First-principles data

With PBEsol on HSE06 geometries, we obtain for a pair made of a F atom occupying an O lattice site and a La atom occupying a Hf lattice site in ordered Hf0.5Zr0.5O2 (Pc, No. 7) (polar orthorhombic phase, Hf and Zr in alternate (001) planes, charge -1, spin 1/2, on the O site with 1 Hf and 2 Zr at a mean 2.11 Å, about C1 symmetry, nucleus: Hf with 7 O at 2.05 to 2.23 Å, 3.38 Å from the atom with the most spin) (remark: hardly checked against measurements for such a metal; the isotropic part lacks core polarization) a ¹⁷⁷Hf isotropic hyperfine parameter a_iso of 27.4 MHz and an axial part (A∥ − A_iso)/2 of the ¹⁷⁷Hf hyperfine tensor of -0.96 MHz.
With DD-PBE0 on HSE06 geometries, we obtain for a pair made of a C atom occupying an O lattice site and a La atom occupying an Al lattice site in corundum (Al2O3) (charge -1, spin 1/2, about C1 symmetry, nucleus: C with 3 Al at 1.89 to 1.96 Å and 1 La at 2.32 Å, part of the defect and with the most spin) a ¹³C Fermi contact term a of 42.3 MHz, a ¹³C anisotropic hyperfine parameter b (A∥ = a + 2b) of 65.4 MHz and an integrated spin magnetization in the atom's Voronoi volume of 0.747 electrons.
With r2SCAN on HSE06 geometries, we obtain for Cr on Si's site in Si2N2O (Cmc21) (charge 0, spin 1, about C1 symmetry, nucleus: O with 1 Si at 1.63 Å and 1 Cr at 1.73 Å, 1.73 Å from the atom with the most spin) (remark: in a test radical the isotropic part was over 25% off the all-electron value) an a_iso(¹⁷O) of 1.69 MHz and a ¹⁷O dipolar hyperfine coupling T (A∥ = a_iso + 2T) of 2.16 MHz.
With rev-vdW-DF2, we obtain for the reaction 1/2 [ScCl3]2(g) + 5/4 Si2H6(g) → ScSi(s) + 3/2 SiCl2(g) + 15/4 H2(g) (remark: this method missed its lab check, putting depositions too far uphill) a ΔE_rxn (electronic) of 2.95 eV, a free energy change of the reaction at 200 °C, 1 bar of each gas of 0.86 eV, a free energy change of the reaction at 300 °C, 1 bar of each gas of 0.47 eV and a free energy change of the reaction at 400 °C, 1 bar of each gas of 0.08 eV.
With harmonic transition-state theory on rev-vdW-DF2, we obtain for the reaction Mo((CH3)3CN)2(N(CH3)2)2* → Mo(CH3C(CH2)(CH3)N)((CH3)3CN)(N(CH3)2)2* + H* on Si-terminated tetragonal MoSi2(112) precovered with 1.8 (CH3)3CN per nm² (1.65 nm² cell) (remark: this method missed its lab check on clean surfaces' barriers; the surface itself rearranges; may be too fast, as any rise to the separated fragments isn't counted) a base-10 logarithm of the forward reaction rate constant in s⁻¹ at 200 °C of -6.8, a base-10 logarithm of the forward reaction rate constant in s⁻¹ at 300 °C of -3.3, a base-10 logarithm of the forward reaction rate constant in s⁻¹ at 400 °C of -0.8 and a log10 of the reactive sticking probability at 300 °C, assuming no blocking by the layer of -17.3.
Calculations on As on Si's site next to F on C's site in 4H-SiC (P63mc) (4H polytype, charge +1, spin 1/2, on the hexagonal site of Si and the quasi-cubic site of C, about C1 symmetry, nucleus: As with 3 C at 1.96 to 2.00 Å, part of the defect, 3.16 Å from the atom with the most spin) with r2SCAN on HSE06 geometries yield a ⁷⁵As NQCC of -171 MHz and an integrated spin magnetization in the atom's Voronoi volume of 0.064 electrons.
Calculations on a pair made of a S atom occupying an O lattice site and the O vacancy in α-quartz O2Si (charge -1, spin 1/2, about C1 symmetry, nucleus: Si with 3 O at 1.66 to 1.68 Å and 1 Si at 2.37 Å, 2.37 Å from the atom with the most spin) with PBEsol on HSE06 geometries (remark: a lower, rearranged state exists) yield an integrated spin magnetization in the atom's Voronoi volume of 0.303 electrons.
With LAK on r2SCAN geometries, we obtain for an O atom (bonded to 1 In and 2 Ga at 1.81 to 2.20 Å) in amorphous In-Ga-Zn oxide (In:Ga:Zn = 1:4:1) (defect-free, quenched sample 4) (remark: such values missed their lab check; a learned potential made the glass; the sign means little, as η is near 1) a ¹⁷O quadrupolar coupling constant C_Q of -4.46 MHz.
With r2SCAN+rVV10 on rescaled rev-vdW-DF2 geometries, we obtain for Pt(111) with one top-layer Pt atom replaced by H (H off-centre in the vacancy, vacancy formation energy included) (remark: the same calculation in rev-vdW-DF2 missed its lab check on pure metals) a substitution energy of H for Pt, H from gaseous ½ H2, Pt returned to solid Pt of 0.40 eV and a seg. energy (ref. like site at depth 4.6 Å, negative favors this site) of -0.06 eV.
With r2SCAN, we obtain for Ga on Sb's site in zinc-blende GaSb (F-43m) (charge -2, atom: Ga with 4 Ga at 2.42 to 2.43 Å, part of the defect) a ground-state Bader charge of Ga of 0.02 e and a Δq_Bader(Ga) relative to the pristine bulk of -0.29 e.
Calculations on the aqueous Si-H bond oxidation of an edge SiH-H on a Si₁₀ cluster model of H-terminated Si(100), by H2O2 (with HCl) (3 extra waters included explicitly, relative to the preassociated etchant at 1 M, single-step oxidation path) with PBE0-D3(BJ)/SMD//B3LYP-D4 (remark: this method missed its lab check; the change with temperature is unreliable) yield a per-bond log10 TST rate (rate in s⁻¹) for 1 M preassociated etchant at T = 80 °C of -5.6.
Calculations on H_i point defect near the interface of a-La2O3 on a-SiO2 (located 1.6 Å from interface 2 within a-La2O3, at q = +1 bonded to 1 La + 1 O, at q = -1 bonded to 3 La, EF at the amorphous La2O3 VBM, vs molecular H2) with HISS (remark: one site in one model; the H stays a proton, with its electrons on the stack's own atoms; not checked against measurements) yield a ΔHf (q = 0) of 0.75 eV.
With r2SCAN with semicore states, we obtain for a Zn atom (bonded to 4 O at 1.90 to 2.09 Å) in amorphous oxide with a metal composition of In:Ga:Zn = 1:1:4 (sample 5, generated by quenching, no defect introduced) (remark: such values missed their lab check; a learned potential made the glass) a ⁶⁷Zn quadrupolar coupling constant C_Q of 43.2 MHz.
Calculations on O_i point defect near the interface of a-HfO2 on a-In3GaZn2O8 (1.4 Å into the amorphous HfO2 from interface 2, bonded to 2 Hf + 1 O at charge 0, bonded to 2 Hf + 1 Zn at charge -2, Fermi level at the VBM of amorphous In3GaZn2O8, against O2 molecules) with HISS (remark: one site in one model; the defect moves or rebonds away from this site; not converged with the cell's size; not checked against measurements) yield a ΔHf (q = -1) of 4.13 eV and a ΔHf (q = -2) of 5.57 eV.
With HSE06, we obtain for interstitial H in amorphous In-Ga-Sn oxide (In:Ga:Sn = 1:1:1) (remark: a learned potential made the glass; not checked against measurements) a σ over sites of the lowest single-hop barrier, proton hopping to another O, charge +1 of 0.31 eV.
Calculations on an O atom (bonded to 2 Si at 1.63 Å with an angle of 144°; 3.1 Å from the defect's centre; 1.0 Å into the Si from the interface) at a Si dangling bond (backed by three Si, a model of the Pb1 centre) with B in place of the Si (charge -1; spin moment 1 μB; 1.0 Å into the Si from the interface) in a stack of SiO2/Si(001) stack with r2SCAN ΔSCF on HSE06 geometries (remark: atoms' shifts narrowly missed their lab check; one small model of the interface; the mean of any spin-split line) yield an O 1s BE shift vs. the same atom without the defect of -0.80 eV.
With r2SCAN, we obtain for a pair made of the Ga vacancy and the H interstitial in ZB AsGa (ground-state configuration in each charge state) a double acceptor level (-1/-2) above Ev of 0.32 eV, a ∂(ε(-1/-2) − E_VBM)/∂P of -3 meV/GPa and a d(EC − ET)/dp, -1/-2 level of 113 meV/GPa.
Calculations on the first reaction intermediate in the H3O⁺-assisted hydrolytic scission of the Ge–O linkage of Ge(OGeH3)(OH)2–OGeH3 (modelling GeO2) in water (3 further explicit waters, etchant at 1 mol/L, associative path; at this point: adduct) with B3LYP-D4/C-PCM yield a d(Ge–O) for the bond to the leaving group of 1.948 Å.
With ωB97M-V/SMD//B3LYP-D4, we obtain for breaking of the W–O bond in the WO3 model compound WO2(OH)-OWO2OH by ethanoic acid under aqueous conditions (pathway other than the lowest located, new ligand first coordinates at the metal center, 3 additional waters treated explicitly, 1 molar etchant) (remark: this method missed its lab check; the metal has fewer neighbors than in many solids, so may react far more easily than its film; the metal may hold too few waters; ωB97M-V's barriers on metals are below measured ones; forms with a further bridge, which can be much lower, were left out) a maximum Gibbs energy rise from the reactants or any minimum to a later transition state at 25 °C of 46.2 kJ/mol.
Calculations on Ca on Ga's site next to F on O's site in beta-Ga2O3 (C2/m) (charge +1, spin 1/2, on the O site with 3 Ga at a mean 1.91 Å and the Ga site with 6 O at a mean 2.00 Å, about C1 symmetry, nucleus: Ga with 4 O at 1.80 to 1.90 Å, 1.9 Å from the atom with the most spin) with HSE06 yield a ⁶⁹Ga nuclear quadrupole coupling eQV_zz/h of 35.5 MHz, a quadrupole asymmetry parameter of 0.37, an integrated spin magnetization in the atom's Voronoi volume of -0.005 electrons, a PAW-sphere s spin population of the atom of -0.004 electrons, an atomic p spin population ρp (PAW sphere) of -0.009 electrons and a d-orbital spin population in the atom's PAW sphere of 0.005 electrons.
With r2SCAN, we obtain for an O atom (neighbours Zn at 2.08 Å (which has 4 O), In at 2.17 Å (6 O), In at 2.18 Å (6 O), In at 2.29 Å (5 O)) in amorphous oxide with a metal composition of In:Ga:Zn = 5:1:3 (sample 5, generated by quenching, no defect introduced) (remark: not checked against measurements; a learned potential made the glass) an initial-state chemical shift of the O 1s binding energy from its mean in the defect-free film of -0.02 eV.
With HSE06+D3(BJ)//r2SCAN+rVV10, we obtain for a 6-atom Nb cluster on bare GaN(10-10) (lowest form found, unreacted with the surface) (remark: the same calculation in r2SCAN+rVV10 missed its lab check; the intact adatom is only metastable; a larger cell may hold a lower, longer shape; rests on an intact structure that is metastable against reacting with the surface; the program warned about an electronic state; the flat form isn't level) a binding energy per atom relative to isolated adatoms (positive = bound) of 0.67 eV.
With r2SCAN, we obtain for Hf-site Zn near the a-HfO2/a-InGa3Zn2O8 interface (depth 2.5 Å in a-HfO2 from interface 2, CN(O) = 6, EF at the a-InGa3Zn2O8 VBM, chemical potentials from hcp Zn and hcp Hf) (remark: one site in one model; not checked against measurements) a ΔHf (q = -2) of 9.93 eV.
With transition-state theory on r2SCAN+rVV10, we obtain for a single Ag adatom on bare MgO(100) (remark: this method missed its lab check on barriers; only a scale, as the barrier is under 3 kT) a jump rate per path along the easiest diffusion direction at 400 °C of 4.1e+10 s⁻¹.